1. CuGeF4 (space group C2/c, No. 15): HLE16 maximum spin magnetic moment on a single atom 0.556 μ_B